Calculated properties

Na2CuAs (Cmcm, orthorhombic); r²SCAN+rVV10; density 3.76 g/cm³; energy above competing phases -28 meV/atom; cohesive energy 2.81 eV/atom